| formula | symmetry | case | method | remark | result |
|---|---|---|---|---|---|
| monoclinic indium gallium zinc oxide | P2/m | H–vacancy complex (H<sub>i</sub>–V<sub>Ga</sub>), Ga and Zn ordered in rows, charge -1, spin 1/2, about C1 symmetry, nucleus: Zn with 4 O at 1.96 to 2.00 Å, 2.0 Å from the atom with the most spin | HSE06 | this charge is never the stable one; the isotropic part lacks core polarization | a<sub>iso</sub>(⁶⁷Zn) -15.8 MHz; axial hyperfine parameter b(⁶⁷Zn) (where A∥ = a + 2b) -1.26 MHz |
| reaction Ti(CH<sub>3</sub>)Cl<sub>3</sub>(gas) + 2 SiH<sub>3</sub>CH<sub>3</sub>(gas) ⟶ TiSi<sub>2</sub>(solid) + 3 CH<sub>4</sub>(gas) + 3 HCl(gas) | - | - | RPBE//rev-vdW-DF2 | this method missed its lab check, putting depositions too far uphill | reaction energy (electronic) 0.61 eV; ΔG at 200 °C with each gas at 1 bar -0.68 eV; ΔG at 300 °C with each gas at 1 bar -0.97 eV; ΔG at 400 °C with each gas at 1 bar -1.26 eV |
| bare Co(0001) | - | Si atom (in C3H7ClSi; bonded to C and Cl, and to 2 Co of the surface) of reacted Si(nPr)Cl3 (split into C3H7ClSi (on Co) and 2 × Cl (on Co)), coverage 1.19 per nm² | RPBE ΔSCF on r2SCAN+rVV10 geometries | not checked against measurements; other products may be lower | core-level Si 2p3/2 binding-energy shift (relative to Si bonded to C and 3 Cl in gaseous Si(nPr)Cl3, after adding the adsorbate-free surface's work function) -4.04 eV |
| atomic silicon adsorbed on the Si-terminated (110) surface of Pt<sub>2</sub>Si in the I4/mmm structure | - | ideal bulk truncation, energetically most favorable termination | PBEsol + transition-state theory with r2SCAN vibrations | the same calculation in r2SCAN missed its lab check on pure metals' adatoms; the barrier is too low for transition-state theory | log10 D of the defect itself, not weighted by its concentration, in cm²/s at 300 °C along [-110] -5.4; decimal logarithm of the thickness-weighted surface mass diffusivity δD in cm³/s at 100 °C, [-110] direction, in the stoichiometric crystal -35.5; decimal logarithm of the thickness-weighted surface mass diffusivity δD in cm³/s at 300 °C, [-110] direction, in the stoichiometric crystal -26.8; decimal logarithm of the thickness-weighted surface mass diffusivity δD in cm³/s at 400 °C, [-110] direction, in the stoichiometric crystal -24.4 |
| aqueous cleavage of the Si-O bond of SiF3-OSi(OH)3 (a cluster model of SiO2) by water (helped by NH4⁺) | - | extra explicit waters: 3, etchant: 1 M, mechanism: associative | r2SCAN-D4/SMD//B3LYP-D4 | this method missed its lab check | relative Gibbs energy of intermediate 3 (adduct, 25 °C, separated reactants = 0) 22.0 kJ/mol; Gibbs free energy change at 25 °C on going from the separated reactants to transition state 4 (breaking of the Si-O bond) 34.2 kJ/mol; Gibbs energy ΔG of the post-reactive complex relative to the reactants at infinite separation (25 °C) 22.2 kJ/mol |
| zinc-blende GeSi | F-43m | Ni on Ge's site, ordered model, neutral, 1e20 defects/cm³ | PBEsol (partly with r2SCAN force constants) + T-matrix and Boltzmann transport | the same calculation in r2SCAN missed its lab check; rough, as its electronic state depends on the k-points; the real, disordered material conducts heat much less well; the force constants are rough | ⟨τ<sub>ph</sub>-def⁻¹⟩ at 0.5 THz 0.68 ns⁻¹; ⟨τ<sub>ph</sub>-def⁻¹⟩ at 1 THz 37 ns⁻¹; ⟨τ<sub>ph</sub>-def⁻¹⟩ at 1.5 THz 270 ns⁻¹; ⟨τ<sub>ph</sub>-def⁻¹⟩ at 2 THz 66 ns⁻¹; ⟨τ<sub>ph</sub>-def⁻¹⟩ at 3 THz 100 ns⁻¹; ⟨τ<sub>ph</sub>-def⁻¹⟩ at 4 THz 77 ns⁻¹ |
| aqueous-phase reaction of H<sub>3</sub>PO<sub>4</sub> with SiH(SiH<sub>3</sub>)(OH)-SiH<sub>3</sub> (Si cluster model) that breaks the Si-Si bond | - | with 3 extra explicit water molecules and 1 M etchant, via a direct route with no adduct, other than the lowest route identified | PBE0-D3(BJ)/SMD//B3LYP-D4 | this method missed its lab check | free energy of activation ΔG<sub>act</sub> (25 °C, max. rise from reactants or any prior minimum) 107.9 kJ/mol |
| reaction Mo(N(CH3)2)2* + H* → Mo(N(CH3)2)* + HN(CH3)2* on Si-terminated tetragonal MoSi2(112) | - | - | harmonic transition-state theory on rev-vdW-DF2 | this method missed its lab check on barriers | log₁₀(k<sub>1</sub>/s⁻¹), forward step, per site with θ = 1 for each adsorbed reactant, T = 200 °C -4.9; log₁₀(k<sub>1</sub>/s⁻¹), forward step, per site with θ = 1 for each adsorbed reactant, T = 300 °C -1.7; log₁₀(k<sub>1</sub>/s⁻¹), forward step, per site with θ = 1 for each adsorbed reactant, T = 400 °C 0.5; log10(k<sub>rev</sub>/s⁻¹) at 300 °C, per site at unit coverages 4.4 |